Computed values

formula & symmetry & case & method & lowest optical phonon frequency at Γ (imaginary shown as negative) [cm^-1] \\
\hline
AlGa$_3$Ge$_4$Pt$_4$ & P$\bar{4}$3m, cubic & +1% axial strain in the [001] direction & CHGNet 0.3.0 (machine-learned potential) & -63.42 \\
NbSe & P63/mmc & - & PBEsol & 137.9 \\